With PBEsol, we obtain for the band of the bend of SiH bonded to Ge and two Si (2 modes per cell) at the reacting site after the step SiH3CH3(g) → SiH2CH3* + H* (at the two atoms of one dimer (bare Si and bare Ge)) on (2×1) reconstruction of clean Si(001) (2.4 nm² supercell) (remark: not checked against measurements; the product may have lower forms) an IR intensity per cell with the field normal to the surface of 0.2 km/mol. Calculations on the band of the antisymmetric Mo-Cl stretch of Cl bonded to Mo (one mode per cell) at the reacting site after the step O-MoCl4* + NH3 → O-MoCl3(NH2)* + HCl (earlier: MoCl5 binds at O-H and loses Cl as HCl) on α-cristobalite SiO2(101) slab bearing 4.9 single silanols (≡Si-OH) per square nanometer of surface (1.6 nm² supercell) with PBEsol (remark: not checked against measurements; the product may have lower forms) yield an IR intensity per cell with the field normal to the surface of 0.4 km/mol.